Computed values

Calculations on the (010) surface of Ca3WN3 in No. 63 with r2SCAN meta-GGA yield a vacuum work function of 1.95 eV.

With r2SCAN meta-GGA, we obtain for the (110) surface of Li2Pd5In2 in No. 123 a vacuum work function of 4.18 eV.

Calculations on the (10-11) surface of Mn3Pt in No. 194 with r2SCAN meta-GGA yield a vacuum work function of 3.95 eV.

With r2SCAN meta-GGA, we obtain for the (110) surface of Fe4CoAlSi4 in No. 99 a vacuum work function of 4.83 eV.

With r2SCAN+rVV10, we obtain for the (0001) surface of BiHgSe in No. 164 a vacuum work function of 4.59 eV.

Calculations on the (131) surface of YbNiSi2 in No. 63 (no spin) with r2SCAN meta-GGA yield a vacuum work function of 4.03 eV.

With GGA-PBEsol, we obtain for the (102) surface of Ru2Be3Ge in No. 123 a vacuum work function of 4.90 eV.

Calculations on the (331) surface of δ-zirconium dihydride in No. 225 with r2SCAN meta-GGA yield a vacuum work function of 3.25 eV.

With r2SCAN meta-GGA, we obtain for the (001) surface of LiAlSi in No. 65 a vacuum work function of 4.30 eV.

With r2SCAN meta-GGA, we obtain for the (131) surface of ScGe3 in No. 63 a vacuum work function of 4.20 eV.

With r2SCAN meta-GGA, we obtain for the (11-1) surface of Zr2Al5Si in P21/m a vacuum work function of 4.36 eV.

Calculations on the (10-10) surface of Sc3HfTe4 in No. 164 with r2SCAN meta-GGA yield a vacuum work function of 3.61 eV.

Calculations on the (010) surface of LaPd4Ag in No. 65 with r2SCAN meta-GGA yield a vacuum work function of 3.06 eV.

Calculations on the (001) surface of PdCdAs in No. 139 with r2SCAN meta-GGA yield a vacuum work function of 4.01 eV.

With GGA-PBEsol, we obtain for the (111) surface of Al3Si in No. 221 a vacuum work function of 4.12 eV.

Calculations on the (10-10) surface of TaNbC2 in No. 194 with r2SCAN meta-GGA yield a vacuum work function of 3.50 eV.

Calculations on the (001) surface of Cs2Au3 in No. 71 with r2SCAN+rVV10 yield a vacuum work function of 3.38 eV.

Calculations on the (001) surface of CsBa2Ir in Cmcm with r2SCAN+rVV10 yield a vacuum work function of 2.26 eV.

With r2SCAN meta-GGA, we obtain for the (112) surface of CaPt2Be2 in No. 139 a vacuum work function of 3.78 eV.

With r2SCAN meta-GGA, we obtain for the (01-12) surface of CaGe2 in P-3m1 a vacuum work function of 3.54 eV.

With r2SCAN meta-GGA, we obtain for the (110) surface of RuAl3 in Pm-3m a vacuum work function of 4.38 eV.

Calculations on the (10-10) surface of TlTiS2 in No. 194 with r2SCAN meta-GGA yield a vacuum work function of 3.70 eV.

Calculations on the (321) surface of Ta6AlSn in No. 200 with GGA-PBEsol yield a vacuum work function of 4.06 eV.

With r2SCAN meta-GGA, we obtain for the (2-1-11) surface of TiV2Mo6 in No. 162 a vacuum work function of 4.61 eV.